DFT results

Crystal, Symmetry, System, Method, Remark, Result
TiB₂, P6/mmm, "germanium diffusion by exchange with a vacancy, occupying the Ti lattice site, associated with a missing Ti atom", optB86b-vdW on r²SCAN geometries, the same calculation in r2SCAN missed its lab check; may not be converged with the cell's size, activation energy for diffusion with a frozen-in vacancy concentration 4.08 eV
"SiO₂ (amorphous, OH coverage 4.1 nm⁻²)", -, "reaction O-H* + O-Pd(acac)* → (O)2Pd* + Hacac (later ligand exchange; following O-H* + Pd(acac)2 → O-Pd(acac)* + Hacac; the grafted Pd is bonded to one O and one OH of the surface), 1.45 nm² surface cell", transition-state theory on rev-vdW-DF2//r²SCAN+rVV10, r2SCAN+rVV10 missed its lab check on barriers; may be largely strain; one patch of a glass that a learned potential made; the products lie above the transition state, log₁₀(k/s⁻¹) from the initial state at 100 °C 0.5; log₁₀(k/s⁻¹) from the initial state at 200 °C 3.1; log₁₀(k/s⁻¹) from the initial state at 300 °C 4.8; log₁₀(k/s⁻¹) from the initial state at 400 °C 6.0
the aqueous cleavage of the Si-C bond of Si(OH)3-CH3 (a cluster model of a low-k organosilicate) by F⁻, -, "1 further explicit water, etchant at 1 mol/L, associative path", PBE0-D3(BJ)/SMD//B3LYP-D4, "this method missed its lab check; B3LYP-D4 and ωB97M-V disagree, so the saddle may be misplaced; with so few waters the barrier may be far off", largest free energy barrier at 25 °C measured from the reactants or any preceding minimum 139.3 kJ/mol; log10 of the Eyring rate constant per bond (s⁻¹) at 25 °C and 1 M etchant -11.6
4H-SiC, -, "complex of boron on the carbon site and magnesium on the silicon site, 4H polytype, charge -2, spin 1/2, on the quasi-cubic site of C and the quasi-cubic site of Si, about C3v symmetry, nucleus: B with 3 Si at 1.89 to 1.90 Å and 1 Mg at 2.21 Å, part of the defect and with the most spin", r²SCAN on HSE06 geometries, -, e²qQ/h for ¹¹B 2.29 MHz; Voronoi atomic spin population ρ 0.532 electrons
bare Mo(110), -, "band of the C-H stretch of CH3 bonded to C (the higher in wavenumber of 2 such; one mode per cell) at the reacting site before the step Et* → CH2=CH2* + H* (earlier: Et is adsorbed alone), 1.1 nm² cell", rev-vdW-DF2, such values missed their lab check in r2SCAN+rVV10, ω_harm 2955 1/cm
one Br atom on free-standing monolayer h-BN with a four-atom hole (one B and its three neighbours), -, at the transition state for passing through, r²SCAN+rVV10, bonds of the sheet break open, total magnetic moment 1 Bohr magnetons
Ni_4 cluster on the hydroxylated (1̄11) surface of monoclinic HfO₂ with 2.3 nm⁻² terminal OH and 2.3 nm⁻² bridging OH, -, "lowest-energy structure found, unreacted with the surface", rev-vdW-DF2, the same calculation in r2SCAN+rVV10 missed its lab check; rests on an intact structure that is metastable against reacting with the surface, "adatom detachment energy (one atom, final state an isolated adatom) 0.89 eV"
fluorite CaF₂, -, gold at an interstitial site, r²SCAN, the spin is unsure; a lower state may be missing; the guest may have taken a host atom's site, number of unpaired spins in charge state +3 0.0; number of unpaired spins in charge state +2 1; number of unpaired spins in charge state -1 0.0; μ_Au in the PAW sphere at defect charge state q = +2 0.63 Bohr magnetons
amorphous HfOF2, -, "reaction Hf(C2H5)4* → Hf vacancy + Hf(C2H5)4(g) at a top Hf atom (originally bonded to 6 F), 1.39 nm² cell", r²SCAN+rVV10, not checked against measurements; one site of one small amorphous model, desorption energy (E_des) of the etch product 2.52 eV
non-crystalline In–Ga–Zn oxide with [In]:[Ga]:[Zn] = 2:3:1, -, "Ga atom (bonded to 5 O; 3.78 Å from the defect) at an O vacancy with one H 3.0 Å away (charge -1; as H on metal; the missing O was bonded to 2 Ga and 1 Zn; the metals nearest to the vacant site are Zn at 1.8 Å, In at 2.0 Å, In at 2.5 Å, Ga at 3.3 Å and Ga at 3.5 Å)", r²SCAN, "such values missed their lab check; a learned potential made the glass; metals trap two of the electrons, and in HSE06 such forms are almost never as stable as charge +1; includes a lasting rearrangement of the glass", C_Q (e²qQ/h) of ⁷¹Ga -15.4 MHz; EFG tensor asymmetry 0.41
reaction Rh(cod)(Cp)* → Rh(cyclo[CCH2CH2CHCHCH2CH2CH])(Cp)* + H* on Rh(211) precovered with 7.9 NH per nm², -, "1.78 nm² cell, cod: 1,5-cyclooctadiene", RPBE//rev-vdW-DF2, it binds differently on the clean surface, "coverage-induced shift of the transition-state energy from its clean-surface value, both relative to the gas phase 1.84 eV"
initially clean Au(100) after adsorption of 0.7 S atoms per nm², -, "reaction S(g) → S(surface), surface unit cell of 1.34 nm²", RPBE//r²SCAN+rVV10, r2SCAN+rVV10 missed its lab check, "integral reaction energy at this coverage, averaged from zero coverage -3.10 eV"
α-Al₂O₃, R3̄c, "complex of chlorine on the oxygen site and nitrogen on the oxygen site, charge +1, spin 1/2, about C1 symmetry, nucleus: O with 4 Al at 1.86 to 1.98 Å, 2.71 Å from the atom with the most spin", r²SCAN on HSE06 geometries, in a test radical the isotropic part was over 25% off the all-electron value, ¹⁷O hyperfine coupling (A_xx + A_yy + A_zz)/3 -3.79 MHz; ¹⁷O anisotropic HFCC A_aniso (A∥ = A_iso + 2A_aniso) -3.25 MHz
reaction Ru(C2H5)(Cp)* → Ru(C2H5)* + (Cp)* on Ru(10-15), -, -, harmonic transition-state theory on optB88-vdW//rev-vdW-DF2, "the same calculation in rev-vdW-DF2 missed its lab check on barriers; an adsorbate's ring lies on the surface, and has nearly left its metal", lg(k_fwd/s⁻¹) at 200 °C 11.0; lg(k_fwd/s⁻¹) at 300 °C 11.4; lg(k_fwd/s⁻¹) at 400 °C 11.6
MgO, -, "complex of boron on the magnesium site and fluorine on the oxygen site, charge +1, spin 1/2, about Cs symmetry, nucleus: F with 5 Mg at 2.00 to 2.20 Å, part of the defect, 2.75 Å from the atom with the most spin", r²SCAN on HSE06 geometries, -, Voronoi atomic spin population ρ 0.045 electrons
anatase TiO₂, I4₁/amd, "magnesium on the titanium site, M_tot = 1 μ_B at q = -1, M_tot = 0 μ_B at q = -2", r²SCAN, one charge is never the lowest (negative U); such energies were too low in their lab check, vertical emission energy for radiative capture of an electron by the defect in charge state -1 1.04 eV